First-principles data

hydroxylated monoclinic HfO2(-111), with 2.3 terminal OH and 2.3 bridging OH per nm², surface O atom (bonded to 2 H and Hf; donating 2 H bonds to I; 0.1 Å above the adsorbate-free surface's top heavy atom) beside reacted SiI4 (split into I3Si (on Hf and O) and I (on Hf)), coverage 0.76 per nm² by r2SCAN on r2SCAN+rVV10 geometries (remark: other products may be lower) -> ground-state q<sub>Bader</sub>(O) -1.33 e, O Bader charge (core-hole state, incl. hole charge) -0.92 e
monoclinic ZrO<sub>2</sub> (P2<sub>1</sub>/c), complex formed by a gallium-for-zirconium substitution and a lanthanum-for-zirconium substitution, net charge -2 e by r2SCAN -> Q_O (Bader, single atom at r = 3.1 Å from the defect centre) -1.36 e, average Bader charge of 2 O atoms 3.2 Å from the defect center -1.33 e, Q_O (Bader, single atom at r = 3.3 Å from the defect centre) -1.31 e, Q_O (Bader, single atom at r = 3.4 Å from the defect centre) -1.30 e, Q_O (Bader, single atom at r = 3.5 Å from the defect centre) -1.35 e, Q_O (Bader, single atom at r = 3.9 Å from the defect centre) -1.35 e